| Compound | Space group | System | Theory | Remark | Result |
|---|---|---|---|---|---|
| FeSi-type ruthenium monosilicide | - | point defect F_i | r²SCAN | - | QTAIM charge of the F atom with the defect in the +1 charge state -0.89 e; QTAIM charge of the F atom with the defect in the 0 charge state -0.89 e |
| F on N's site in a stack of monoclinic HfO2(010) between TiN(001) electrodes with 3.7 more O per nm² | - | in the electrode's outer plane at interface 1, at a site bonded to 5 Ti, 9.4×10¹³ per cm² | GGA-PBEsol | one site in one model | Bader effective charge of the F atom (negative = electrons gained) -0.84 e |
| tetragonal lead titanate | P4mm | point defect F_i | r²SCAN | - | QTAIM charge of the F atom with the defect in the +3 charge state -0.71 e; QTAIM charge of the F atom with the defect in the -1 charge state -0.79 e |
| ferroelectric orthorhombic zirconia | - | point defect F_i | r²SCAN | the guest may have taken a host atom's site | QTAIM charge of the F atom with the defect in the +1 charge state -0.80 e |
| rhombohedral molybdenum disulfide | - | point defect F_i | r2SCAN+rVV10 | - | QTAIM charge of the F atom with the defect in the +1 charge state -0.67 e; QTAIM charge of the F atom with the defect in the -1 charge state -0.69 e |
| alpha-tin monoxide | P4/nmm | point defect F_O | r2SCAN+rVV10 | - | QTAIM charge of the F atom with the defect in the +1 charge state -0.83 e |
| F_N substitutional defect in the TiN(001)/m-ZrO2(010)/TiN(001) heterostructure with 5.5 O/nm² in excess | - | in the electrode's outer plane at interface 1, at a site bonded to 5 Ti, 9.2×10¹³ per cm² | GGA-PBEsol | one site in one model | Bader effective charge of the F atom (negative = electrons gained) -0.83 e |
| indium antimonide | - | point defect F_Sb | r2SCAN+rVV10 | - | QTAIM charge of the F atom with the defect in the +2 charge state -0.80 e; QTAIM charge of the F atom with the defect in the 0 charge state -0.83 e |
| WO3 | P21/c | interstitial F | r²SCAN | - | QTAIM charge of the F atom with the defect in the +2 charge state -0.71 e; QTAIM charge of the F atom with the defect in the +1 charge state -0.71 e; QTAIM charge of the F atom with the defect in the -1 charge state -0.66 e |
| magnesium oxide | - | point defect F_O | r²SCAN | - | QTAIM charge of the F atom with the defect in the +1 charge state -0.97 e |